{"formula": "SnHfS2Te2", "sg": "P2/m", "xc": "r2SCAN+D3(BJ)", "lattice parameter a [angstrom]": 6.576, "lattice constant b [angstrom]": 3.771, "length of lattice vector c [angstrom]": 6.690, "ρ [g cm⁻³]": 6.208, "average nearest-neighbour interatomic distance [angstrom]": 2.660, "angle β between the conventional lattice vectors a and c [deg]": 96.37}
{"formula": "Cd6S4SeTe", "sg": "R3", "case": "Hg substituting for Cd (next to 3 S and 1 Se), 1 in 12", "xc": "DFT (r2SCAN)", "lattice parameter a [angstrom]": 7.394, "length of lattice vector c [angstrom]": 20.90, "average nearest-neighbor distance at the 4-coordinate dopant site [angstrom]": 2.635, "relative change in volume per atom [%]": 0.245}
{"formula": "CdAg2SiS3Te", "sg": "Cm", "case": "Br substitutional on Te (Br(Te)), 1/4 substitution", "xc": "DFT (r2SCAN)", "lattice parameter a [angstrom]": 8.308, "lattice constant b [angstrom]": 8.037, "length of lattice vector c [angstrom]": 7.059, "average nearest-neighbor distance at the 4-coordinate dopant site [angstrom]": 2.942, "relative change in volume per atom [%]": 0.510}
{"formula": "WP2", "sg": "Cmc21", "case": "Ca substituting for W, 1 in 12", "xc": "DFT (r2SCAN)", "lattice parameter a [angstrom]": 3.223, "lattice constant b [angstrom]": 11.28, "length of lattice vector c [angstrom]": 5.011, "average nearest-neighbor distance at the 7-coordinate dopant site [angstrom]": 2.661, "relative change in volume per atom [%]": 2.664}
{"formula": "LaGa6Al", "sg": "P4/mmm", "xc": "DFT (r2SCAN)", "lattice parameter a [angstrom]": 4.666, "length of lattice vector c [angstrom]": 7.335}
{"formula": "ordered InTe0.375Se0.25S0.375", "sg": "Cm", "xc": "DFT (r2SCAN)", "lattice parameter a [angstrom]": 7.205, "lattice constant b [angstrom]": 4.160, "length of lattice vector c [angstrom]": 28.27}
{"formula": "In2Ag6Ni3", "sg": "C2/m", "xc": "DFT-PBEsol", "lattice parameter a [angstrom]": 8.704, "lattice constant b [angstrom]": 4.006, "length of lattice vector c [angstrom]": 10.20, "ρ [g cm⁻³]": 10.25, "average nearest-neighbour interatomic distance [angstrom]": 2.730, "angle β between the conventional lattice vectors a and c [deg]": 106.5}
{"formula": "InAgSe2", "sg": "R-3m", "case": "Bi substitutional on Se (Bi(Se)), x_Bi = 3.85%", "xc": "DFT-PBEsol", "lattice parameter a [angstrom]": 3.954, "length of lattice vector c [angstrom]": 19.43, "average nearest-neighbor distance at the 6-coordinate dopant site [angstrom]": 2.952, "relative change in volume per atom [%]": 1.204}